First-principles data

| formula | symmetry | system | method | remark | result |
|---|---|---|---|---|---|
| Ag2Au9Cu | C2/m, No. 12 | - | HISS | - | density of electronic states g(E) within roughly 0.4 eV on either side of the Fermi level 0.208 states/eV per atom |
| CoPW4 | P4/mcc, No. 124 | - | DFT (PBEsol) | - | density of electronic states g(E) within roughly 0.4 eV on either side of the Fermi level 0.485 states/eV per atom |
| AlGa4Ir | I4/mcm, No. 140 | (001) in-plane biaxial strain of -2.4% | r2SCAN meta-GGA | doubtful: the average over energy may be far from the value at the Fermi level itself, and can even change the other way | density of electronic states g(E) within roughly 0.4 eV on either side of the Fermi level 0.361 states/eV per atom |
| Co6Cu2IrRu6 | Cm, No. 8 | +1.6% strain along the [001] axis, no transverse cell relaxation | DFT (PBEsol) | not the ground state | density of electronic states g(E) within roughly 0.4 eV on either side of the Fermi level 1.356 states/eV per atom; spin polarization around the Fermi energy -13.30 %; maximum site-projected spin moment 1.440 μ_B; strain energy per atom 4.365 meV atom⁻¹; σ_uniaxial (tensile > 0) 7.116 GPa |
| MgPtRhSc | P-42m, No. 111 | - | r2SCAN meta-GGA | - | density of electronic states g(E) within roughly 0.4 eV on either side of the Fermi level 0.344 states/eV per atom |
| Al5Co6Si | Cmmm, No. 65 | - | BLYP | - | density of electronic states g(E) within roughly 0.4 eV on either side of the Fermi level 0.516 states/eV per atom; spin polarization around the Fermi energy 23.34 %; maximum site-projected spin moment 0.271 μ_B |
| In5La4S13 | Pbam, No. 55 | - | r2SCAN meta-GGA | - | density of electronic states g(E) within roughly 0.4 eV on either side of the Fermi level 0.148 states/eV per atom; G_Hill 23.98 GPa; isotropic Young's modulus in the Voigt–Reuss–Hill (VRH) scheme 64.47 GPa; isotropic Poisson ratio (VRH) 0.344; vL (polycrystal) 4.533 km/s; isotropic aggregate VS 2.210 km/s |
| Se8TaW3 | P-6m2, No. 187 | - | r2SCAN meta-GGA | - | density of electronic states g(E) within roughly 0.4 eV on either side of the Fermi level 0.207 states/eV per atom |
| PbRhSc | Pnma, No. 62 | - | r2SCAN+SOC | - | density of electronic states g(E) within roughly 0.4 eV on either side of the Fermi level 0.471 states/eV per atom |
| MnAu8Cu2 | C2/m | -0.75% biaxial strain in the (100) plane | HSE06 hybrid DFT | - | density of electronic states g(E) within roughly 0.4 eV on either side of the Fermi level 0.235 states/eV per atom; spin polarization around the Fermi energy -2.94 %; maximum site-projected spin moment 4.496 μ_B |
| In5Ni | I4/mcm, No. 140 | (001) in-plane biaxial strain of +1.5% | r2SCAN meta-GGA | - | density of electronic states g(E) within roughly 0.4 eV on either side of the Fermi level 0.322 states/eV per atom; strain energy per atom 2.153 meV atom⁻¹; average of the two in-plane principal stresses (tension taken as positive) 1.167 GPa |
| Ag2Ga2MgY2 | P-1, No. 2 | ordered C2/m structure | r2SCAN+D3(BJ)-ATM | - | density of electronic states g(E) within roughly 0.4 eV on either side of the Fermi level 0.523 states/eV per atom |
| CuO4Sn3 | P4mm, No. 99 | (001) in-plane biaxial strain of -1% | rev-vdW-DF2 | - | density of electronic states g(E) within roughly 0.4 eV on either side of the Fermi level 0.203 states/eV per atom; strain energy per atom 2.130 meV atom⁻¹; average of the two in-plane principal stresses (tension taken as positive) -1.955 GPa |
| NbRh | Pmma, No. 51 | - | r2SCAN+SOC | - | density of electronic states g(E) within roughly 0.4 eV on either side of the Fermi level 0.863 states/eV per atom |
| MnNb2Pt9 | P4/mmm, No. 123 | - | DFT (PBEsol) | - | density of electronic states g(E) within roughly 0.4 eV on either side of the Fermi level 0.584 states/eV per atom; spin polarization around the Fermi energy 0.34 %; maximum site-projected spin moment 4.102 μ_B |
| Rh10TiGe5 | Pm | - | DFT (PBEsol) | - | density of electronic states g(E) within roughly 0.4 eV on either side of the Fermi level 0.513 states/eV per atom |
| S2Se2Te2Zr3 | P-3m1, No. 164 | P-3m1 chemical order, 0% hetero-pairs | r2SCAN+D3(BJ) | - | density of electronic states g(E) within roughly 0.4 eV on either side of the Fermi level 0.211 states/eV per atom; energy per atom referenced to the P3m1-ordered phase with 33% unlike pairs -4.860 meV atom⁻¹ |
| CoNiSc6 | Pmmm, No. 47 | - | DFT (PBEsol) | - | density of electronic states g(E) within roughly 0.4 eV on either side of the Fermi level 1.384 states/eV per atom; spin polarization around the Fermi energy 1.88 %; maximum site-projected spin moment 0.138 μ_B; energy per atom referenced to the I4/mmm atomic arrangement -0.856 meV atom⁻¹ |
| ZrTa2Fe3 | P4/mmm | spins ferromagnetic | SCAN | - | density of electronic states g(E) within roughly 0.4 eV on either side of the Fermi level 0.637 states/eV per atom; spin polarization around the Fermi energy 36.90 %; maximum site-projected spin moment 1.453 μ_B |
| TiHfMn4 | P-3m1 | - | MVS | - | density of electronic states g(E) within roughly 0.4 eV on either side of the Fermi level 1.211 states/eV per atom |
| Mo3Se6Te2Ti | Imm2, No. 44 | under 4 GPa | TASK | - | density of electronic states g(E) within roughly 0.4 eV on either side of the Fermi level 0.368 states/eV per atom |
| Ga3Mg4SnSr4 | Pm, No. 6 | - | r2SCAN meta-GGA | - | density of electronic states g(E) within roughly 0.4 eV on either side of the Fermi level 0.568 states/eV per atom |
| CrPbRh2 | I4/mmm, No. 139 | - | optB88-vdW | - | density of electronic states g(E) within roughly 0.4 eV on either side of the Fermi level 0.635 states/eV per atom; maximum site-projected spin moment 2.934 μ_B |
| MgCu2O3 | Pmmn | +4.5% shear strain between [001] and [010] | MGGAC | - | density of electronic states g(E) within roughly 0.4 eV on either side of the Fermi level 0.353 states/eV per atom |